## gaseous TeCl(NiPr2)⁻, doublet, anion of: chloro(diisopropylamido)tellurium
ωB97X-D3(BJ) results
zero-point energy: 5.317 eV

## amorphous InZnO_x (In/Zn = 1/1), In atom (bonded to 6 O; 2.93 Å from the defect) at interstitial H (charge -1; as H on metal; nearest metals Zn at 1.6 Å, Zn at 1.6 Å, In at 2.9 Å, In at 2.9 Å and In at 3.2 Å)
r²SCAN results
remark: not checked against measurements; a learned potential made the glass; usually not the lowest form at this charge; includes a lasting rearrangement of the glass; without the cell's charged background, about 0.2 eV higher per unit of positive charge; with the core hole its sign may differ
initial-state In 1s binding-energy shift (relative to its element's mean in the defect-free film): 0.06 eV
initial-state In 1s binding-energy shift (relative to the same atom without the defect): 0.08 eV